Calculated properties

We ran harmonic transition-state theory on rev-vdW-DF2 on CH3CH2I(ads) → C2H5(ads) + I(ads) on Ru(0001) at a Cl precoverage of 5.9 nm⁻² (1.02 nm² cell) (remark: this method missed its lab check on clean surfaces' barriers; any barrier to entering the layer is left out) and found that its log10(s_r) at 300 °C, with s_r the reactive sticking coefficient without blocking by the layer is -2.8.